crystal & symmetry & system & theory & remark & result \\
\hline
K3NaW2O8 & C2/c & holes & r²SCAN with spin–orbit coupling & The holes are so heavy that they may hop rather than move in bands, which the calculation assumes & Seebeck coefficient S at T = 600 K and doping concentration 1e+18 cm⁻³ 868 μV K⁻¹; Seebeck coefficient S at T = 600 K and doping concentration 1e+19 cm⁻³ 670 μV K⁻¹; Seebeck coefficient S at T = 600 K and doping concentration 1e+20 cm⁻³ 471 μV K⁻¹; Seebeck coefficient S at T = 600 K and doping concentration 1e+21 cm⁻³ 272 μV K⁻¹ \\
trigonal LaAlIrO₆ & P-31c, No. 163 & at a temperature of 300 K & r²SCAN & - & phononic part of the thermal conductivity for heat flow along the crystallographic a axis 5.1 W/(m·K); lattice thermal conductivity along [010] 5.1 W/(m·K); lattice thermal conductivity along the c axis 4.2 W/(m·K) \\
monoclinic GaAl₂CrS₆ & C2/c, No. 15 & at a temperature of 300 K & r²SCAN & - & a-axis lattice thermal conductivity of a single 100 nm grain 2.2 W/(m·K); phonon thermal conductivity in the b direction inside one 100 nm grain 2.3 W/(m·K); lattice contribution to the thermal conductivity along c within one grain of size 100 nm 3.2 W/(m·K) \\
monoclinic IrO₂F & Cc, No. 9 & at a temperature of 600 K & r²SCAN & - & third-order force as a percentage of the second-order force for classical thermal displacements 22; % of heat-carrying phonon scattering from 4ph processes 8; tunnelling contribution as a percentage of thermal conductivity 3 \\
ZnAuF5 & P-1 & - & r²SCAN & without LO-TO splitting & maximum zone-center phonon frequency (no LO-TO splitting) 588 cm⁻¹ \\
orthorhombic Cs₂LiVS₄ & Fddd, No. 70 & - & r²SCAN+rVV10 & - & mean on-site interatomic force constant (IFC) for Cs 28 N/m; mean on-site interatomic force constant (IFC) for Li 59 N/m; mean on-site interatomic force constant (IFC) for V 416 N/m; mean on-site interatomic force constant (IFC) for S 126 N/m \\
monoclinic Ag₂As₃ & C2/m, No. 12 & n-type carriers & r²SCAN with spin–orbit coupling & The undoped crystal's own electrons and holes change the coefficient by 10 μV/K or more up to 10¹⁹ per cm³ at 600 K and up to 10¹⁹ at 900 K, and the second set's often at heavier doping and lower temperature too. Those values hang on the gap, and on giving electrons and holes the same relaxation time. r2SCAN usually makes a gap too narrow. HSE06 gives these bands a gap of 0.75 eV & Seebeck coefficient S at T = 900 K and doping concentration 1e+18 cm⁻³ -153 μV K⁻¹; Seebeck coefficient S at T = 900 K and doping concentration 1e+19 cm⁻³ -219 μV K⁻¹; Seebeck coefficient S at T = 900 K and doping concentration 1e+20 cm⁻³ -216 μV K⁻¹; Seebeck coefficient S at T = 900 K and doping concentration 1e+21 cm⁻³ -71 μV K⁻¹ \\
BaCaSi & Pnma & - & HSE06 with spin–orbit coupling & - & intrinsic charge-carrier density (ni, 600 K) 1.1e+17 cm^-3; intrinsic charge-carrier density (ni, 900 K) 2e+18 cm^-3 \\